Simulation summary

monoclinic Ca(SCN)₂ (C2/c, No. 15), V_Ca
functional: HSE06 hybrid DFT
transition level above valence band (0/-1): 1.03 eV
transition level below conduction band (0/-1): 3.57 eV
transition level above valence band (-1/-2): 1.21 eV
transition level below conduction band (-1/-2): 3.38 eV

trigonal IrSe₂F (P3m1, No. 156)
functional: r²SCAN+rVV10
exfoliation energy: 18.3 meV/Å²
exfoliation energy: 57 meV/atom
layer step in vacuum level: 1.25 eV
layer thickness between outermost nuclei: 4.12 Å

cubic Pd₂AuBi(100) slab (Fm3̄m, No. 225), outermost layer half a plane of AuBi, subsurface 2 Pd
functional: r2SCAN meta-GGA
outer atoms move out from slab middle (Au): -0.32 Å
outer atoms move out from slab middle (Bi): -0.09 Å

orthorhombic BaSrMnSe₃(001) slab (Pnma, No. 62), outermost layer Sr, subsurface Se, from the bulk band edges
functional: r²SCAN+rVV10
electron affinity: 2.61 eV